Formula	System	Theory	Remark	Formation energy of the Ir vacancy [eV]	Formation energy of the Ir self-interstitial [eV]
Ir self-diffusion along the coincidence interface of Ir(111) with Ti(0001)	matched at 16:13 surface cells, rotated by 13.9°, Ti strained by 2.7% and 2.7%	DFT (PBEsol)	the same calculation in r2SCAN missed its lab check; an idealized interface; metastable, as the host can rebuild around the defect; the interface's composition is only metastable; a lower structure of the clean boundary exists	1.43	-0.33
Ir self-diffusion along the coincidence interface of Ir(111) with Al-terminated α-Al2O3(0001)	lattices matched 3:1 by surface cells, in-plane rotation 30°, Al2O3 lattice strained to fit by -1.1% and -1.1%	DFT (r2SCAN)	this method missed its lab check; an idealized interface; the cell's two interfaces act on each other across the thin layer	0.89	3.01
Ir self-diffusion along the Σ9 (221)[1-10] symmetric tilt grain boundary in fcc Ir	-	RPBE	the same calculation in r2SCAN missed its lab check	1.29	2.55